Calculated properties

| Formula | Symmetry | System | Functional | Remark | Result |
|---|---|---|---|---|---|
| MgCo6Sn6 | #191 | - | DFT (PBE) | doubtful: it includes the strain energy of another functional's geometry | ΔEf 0.2 eV per atom |
| CrSSe | #156 | -0.5% biaxial strain in the (0001) plane | rev-vdW-DF2 | - | density of states within about 0.4 eV of the Fermi energy 0.606 states/eV per atom; spin polarisation of the electronic states near the Fermi level 75.04 %; maximum local spin moment 2.403 Bohr magnetons; total energy per atom referenced to zero strain 0.382 meV/atom; mean biaxial stress (tension positive) -0.685 GPa |
| Li3In | #225 | - | DFT (PBEsol) | - | c44 28.56 GPa; ν (Hill average) 0.252; longitudinal wave speed cL in a polycrystal 3.869 km/s; shear sound speed (polycrystalline) 2.228 km/s; Debye temperature ΘD from the average sound velocity 282.5 K |
| beryllium sulfide | #225 | - | DFT (PBE) | - | volume 12 Å3/atom |
| MoVS4 | #187 | +2% uniaxial strain along [1-100], other dimensions held | rev-vdW-DF2 | - | density of states within about 0.2 eV of the Fermi energy 0.328 states/eV per atom; spin polarisation of the electronic states near the Fermi level -39.15 %; maximum local spin moment 0.689 Bohr magnetons; total energy per atom referenced to zero strain 3.929 meV/atom; axial stress under uniaxial loading (tensile positive) 3.776 GPa |
| Mg4ZnCdO6 | #6 | - | DFT (PBE) | - | effective mass of electrons 0.28 m_0 |
| GaAl2BN4 | #187 | at 1 GPa | vdW-DF2 | - | calculated Eg 2.2 eV |
| Pb3SSeTe | #156 | - | MACE-MPA-0 (machine-learned potential) | without LO-TO splitting | highest optical phonon frequency at Γ 214 1/cm |
| Hf3NbO8 | #65 | - | MACE-MPA-0 (machine-learned potential) | - | GH 105.5 GPa; E_VRH 279.6 GPa; ν (Hill average) 0.325; longitudinal wave speed cL in a polycrystal 6.481 km/s; shear sound speed (polycrystalline) 3.302 km/s; Debye temperature ΘD from the average sound velocity 498.2 K |
| WReS4 | #187 | at 4.5 GPa | DFT (PBEsol) | - | net magnetization 0.0 μB per atom |
| Ba2SrTi3O9 | P4mm | +1.6% biaxial strain in the (001) plane | DFT-LDA | - | perpendicular strain ε⊥ along the (001) normal -1.262 % |
| orthorhombic copper germanium selenide | #44 | +0.5% biaxial strain in the (001) plane | DFT (PBEsol) | doubtful | mean biaxial stress (tension positive) 0.318 GPa |
| Pb2TiSnO6 | P4/mmm | - | DFT (PBEsol) | doubtful: it includes the strain energy of another functional's geometry | ΔEf -1.8 eV per atom |
| BaMg2F6 | #164 | - | PET-MAD-S 1.6+D3(BJ) (machine-learned potential) | - | ΔEf -3.8 eV per atom |
| AlBN2 | P-4m2 | -1.2% biaxial strain in the (001) plane | DFT-LDA | - | volume 8 Å3/atom |
| Tl2InGaSe4 | #121 | +1.5% uniaxial strain along [001] | DFT (PBE) | - | average lateral strain -0.342 % |